Computed values

PET-MAD-S 1.6 (machine-learned potential) gives a substitutional nitrogen impurity at the carbon site (NC) (site 3 of 4) in Si2CGe [No. 156] (site fraction 1/12) an energy of substitution of -0.08 eV.

GGA-PBEsol gives a substitutional lead impurity at the aluminum site (PbAl) (next to 1 Ag and 4 Al) in La2AuAgAl6 [No. 35] (site fraction 1/18) an energy of substitution of 0.58 eV.

GGA-PBE predicts that a substitutional silver impurity at the palladium site (AgPd) in CaPdBr6 [No. 148] (site fraction 1/4) has an energy of substitution of 1.47 eV.

GGA-PBEsol predicts that Si substituting for C in rock-salt HfC [Fm-3m] (1 in 27) has an energy of substitution of 2.90 eV.

MACE-MPA-0 (machine-learned potential) gives a substitutional cadmium impurity at the copper site (CdCu) in LiYCu4 [No. 216] (site fraction 1/16) an energy of substitution of 0.23 eV.

GGA-PBE gives a substitutional tantalum impurity at the titanium site (TaTi) (site 1 of 2) in TiSi2C3 [No. 156] (site fraction 1/8) (remark: doubtful: it includes the strain energy of another functional's geometry) an energy of substitution of 0.85 eV.

GGA-PBEsol gives a substitutional boron impurity at the carbon site (BC) (site 2 of 3) in SnC [No. 186] (site fraction 1/24) an energy of substitution of 0.21 eV.

GGA-PBEsol gives N substituting for O in Y4ZnP4O [P-43m] (1 in 4) an energy of substitution of 4.05 eV.

DFT-LDA gives a substitutional aluminum impurity at the germanium site (AlGe) (site 1 of 2) in ScGe2SbTe5 [No. 156] (site fraction 1/8) (remark: doubtful: it includes the strain energy of another functional's geometry) an energy of substitution of -0.25 eV.

PET-OMat-S (machine-learned potential) gives W substituting for Ta in TiNb2TaC4 [P2/m] (1 in 4) an energy of substitution of 1.60 eV.

MACE-MPA-0 (machine-learned potential) gives a substitutional carbon impurity at the nitrogen site (CN) (site 1 of 2) in beta-Si3N4 (site fraction 1/16) an energy of substitution of 2.80 eV.

GGA-PBE gives a substitutional bismuth impurity at the germanium site (BiGe) (site 1 of 5) in ordered Ge2.5Si0.5N4 [No. 6] (site fraction 1/10) (remark: doubtful: it includes the strain energy of another functional's geometry) an energy of substitution of 4.33 eV.